crystal	space group	case	method	remark	result	experiment
Ti at the bcc-Mo Σ17 (530)[001] symmetric tilt grain boundary	-	on a Mo site at a distance of 3.6 Å from the grain boundary plane, 1 solute atom per 0.87 nm² of boundary	r²SCAN	this method missed its lab check	energy change on moving the solute from a substitutional site in bulk Mo to the segregation site 0.18 eV	-
the gas-phase dissociative electron attachment e⁻ + SnHI → SnH + I⁻	-	-	B2GP-PLYP-D3(BJ)//ωB97X-D3(BJ)	not checked against measurements	thermochemical threshold E$_{th}$(0 K) -0.16 eV	-
surface reaction AlH(CH$_{3}$)$_{2}$Br* + TiBr$_{3}$* ⟶ Ti(CH$_{3}$)Br$_{3}$* + AlH(CH$_{3}$)Br* on the Al-terminated Al$_{3}$Ti(110) slab	-	-	harmonic transition-state theory on optB88-vdW//rev-vdW-DF2	the same calculation in rev-vdW-DF2 missed its lab check on barriers; the program warned about an electronic state	lg(k$_{f}$/s⁻¹) at 200 °C, site-normalised, unit coverages 7.4; lg(k$_{f}$/s⁻¹) at 300 °C, site-normalised, unit coverages 8.2; lg(k$_{f}$/s⁻¹) at 400 °C, site-normalised, unit coverages 8.7; log10 of the reverse rate coefficient in s⁻¹ per surface site at 300 °C, for unit coverages of the reacting species 6.1	-
theta-CuAl2	I4/mcm	-	PBEsol	-	unit-cell parameter a 6.0002 Å; unit cell dimension c 4.817 Å	a = 6.06 Å (C16)
cobalt monosilicide	P2$_{1}$3	free-standing (100) nanofilm (thickness 0.22 nm), 4 atomic planes, top and bottom Co/Si-terminated and truncated 0.87 Å above the next Co/Si plane	r²SCAN	not checked against measurements; the relaxation wasn't fully converged; magnetic here, unlike the bulk, perhaps spuriously	excess energy with respect to bulk at 0 K 1.166 eV atom⁻¹; excess energy per unit nominal surface area at 0 K 1.95 J/m^2	-
isolated neutral N–Ar diatomic system	-	lowest potential curve found, separated-atom asymptote set to zero	scalar-relativistic r²SCAN	not checked against measurements	pair interaction energy at an interatomic distance of 2.4 Å 0.375 eV; pair interaction energy at an interatomic distance of 2.6 Å 0.172 eV; pair interaction energy at an interatomic distance of 2.8 Å 0.072 eV; pair interaction energy at an interatomic distance of 3 Å 0.026 eV	-
WAl$_{5}$	P6$_{3}$22	randomly distributed W_Al substitutional defects, Al-site fraction 8%, overall site fraction 6.2/100, no phonons, direction-averaged	PBEsol + Kubo-Greenwood	not checked against measurements	residual resistivity ρ$_{0}$ 238 μΩ·cm; specific residual resistivity of the defects ρ$_{0}$/c 38 μΩ cm per % of sites	-
In-Ga-Zn oxide (amorphous, 3:1:1 metal atomic ratio)	-	Ga atom (bonded to 4 O; 3.93 Å from the defect) at an O vacancy holding one H (charge +1; as H on metal; the missing O was bonded to 2 In and 1 Ga; nearest metals Ga at 1.6 Å, In at 2.2 Å, In at 2.6 Å, In at 3.2 Å and In at 3.6 Å)	r²SCAN	not checked against measurements; a learned potential made the glass; without the cell's charged background, about 0.2 eV higher per unit of positive charge; with the core hole its sign may differ	initial-state Ga 1s core-level binding energy shift relative to the Ga average in the defect-free film -0.01 eV; defect-induced initial-state shift in the Ga 1s binding energy of the same atom 0.09 eV	-
dissociative electron attachment to gas-phase B(GeH$_{3}$)Cl$_{2}$ producing BCl$_{2}$⁻ and GeH$_{3}$	-	-	B2GP-PLYP-D3(BJ)//ωB97X-D3(BJ)	not checked against measurements	thermochemical threshold E$_{th}$(0 K) 2.24 eV	-
bixbyite In2O3	Ia-3	Cu on In's site, on the In site with 6 O neighbours at a mean 2.18 Å, net spin 3 μB at charge +1 and 2 μB at charge 0	DD-r²SCAN	the spin is unsure; the host itself traps this carrier about as well	E(1+/0) - E$_{VBM}$ 0.84 eV; E$_{CBM}$ - E(1+/0) 2.68 eV	-
Cl on O's site in amorphous In-Ga oxide (In:Ga = 1:1)	-	at an O site originally bonded to Ga at 1.83 Å, In at 2.09 Å, In at 2.10 Å, Fermi level at the conduction band minimum, against ½Cl2 and ½O2	HSE06	a learned potential made the glass; not checked against measurements; one site in one model; the ion has left its site, so it's more like an interstitial near a neutral vacancy	formation energy at charge -1 3.00 eV	-
β-gallium sesquioxide	-	Sn-vacancy pair (Sn$_{\mathrm{Ga}}$–V$_{\mathrm{O}}$), ground-state configuration in each charge state	HSE06	not checked against measurements	hydrostatic strain-induced shift in formation energy for charge state q = +1 at ΔV/V = -1.5%, with E$_{F}$ at the valence band maximum 31 meV; hydrostatic strain-induced shift in formation energy for charge state q = +1 at ΔV/V = +1.5%, with E$_{F}$ at the valence band maximum -40 meV; E$_{form}$(ε$_{biax}$ = -2%) − E$_{form}$(ε$_{biax}$ = 0), (001) plane, q = +1, E$_{F}$ = E$_{V}$ 85 meV; E$_{form}$(ε$_{biax}$ = +2%) − E$_{form}$(ε$_{biax}$ = 0), (001) plane, q = +1, E$_{F}$ = E$_{V}$ -35 meV; ΔE^f (q = +1, E$_{F}$ = E$_{v}$, σ ∥ [100], ε = -1%) -22 meV; ΔE^f (q = +1, E$_{F}$ = E$_{v}$, σ ∥ [100], ε = +1%) 22 meV	-